{"compound": "amorphous InGaZnO4", "system": "O atom (of a hydroxyl; neighbours Ga at 1.86 Å (which has 4 O), Zn at 2.04 Å (4 O), Zn at 2.48 Å (5 O); H at 0.985 Å; 0.99 Å from the defect) at interstitial H (charge +1; as a hydroxyl; nearest metals Zn at 2.3 Å, Ga at 2.5 Å, Zn at 2.6 Å, Ga at 2.7 Å and Zn at 3.4 Å)", "method": "r²SCAN with half a core hole", "remark": "such values missed their lab check; a learned potential made the glass", "shift of the onset of the O K-edge absorption (relative to the same atom without the defect) [eV]": 2.20, "shift of the centroid of the O K-edge absorption (relative to the same atom without the defect) [eV]": 1.24}